Simulation summary

According to scalar-relativistic Hartree-Fock, a two-atom system of uncharged Ti and I in free space (CM-frame energies, classical scattering off the repulsive wall of the lowest electronic state found) (remark: not checked against measurements) has a σm at 100 eV of 5.01 Å², a σm at 300 eV of 2.99 Å², a σm at 1000 eV of 1.50 Å² and a σm at 3000 eV of 0.759 Å².

According to a collision-limit estimate on r2SCAN-D4//PBE0-D3(BJ) with Lindemann falloff, the gas-phase reaction Al(CH3CH(CH2)CH3)2(EtCp) → Al(CH3CH(CH2)CH3)(EtCp) + CH3CH(CH2)CH3 (remark: not checked against measurements) has a lg(k_upper / s⁻¹) at 300 °C, 100 Pa of N₂ of -4.8.

According to RPBE//rev-vdW-DF2, SiBrCl₃* → SiCl₃* + Br* on the Si-terminated C54-TiSi₂(111) surface (remark: the reactant is unbound in this method, so this means little) has an ETS − EIS, with the adsorbed reactant as initial state of 0.71 eV.

According to transition-state theory on rev-vdW-DF2//r2SCAN+rVV10, the reaction Ru(EtCp)* + H2 → RuH* + EtCpH on hydroxylated monoclinic ZrO2(-111), with 4.5 bridging OH per nm², carrying the product of O-H* + Ru(EtCp)2 → O-Ru(EtCp)* + EtCpH (1.33 nm² surface unit cell, gas-phase pressure of 10 Pa) (remark: not checked against measurements; a lower path may exist; the precursor's own reaction is doubtful) has an Arrhenius activation energy of the reaction from the adsorbed state at 250 °C of 1.21 eV, a log10(k/s⁻¹) from the adsorbed state at 250 °C of 1.3, a log kb (base 10, backward reaction, s⁻¹) at 250 °C of 2.0 and a log10(r_fwd / s⁻¹) per site at 250 °C, reverse reaction neglected of -8.5.